DFT results

monoclinic S6 Se4 W5 (Cm) / DSH / calculated smallest valence-to-conduction band gap at the same k-point 2.200 eV